Formula  Symmetry  Method  Enthalpy of formation [eV per atom]
ordered Ga0.5Al0.5ICl  Cmcm  r²SCAN+D4  -1.06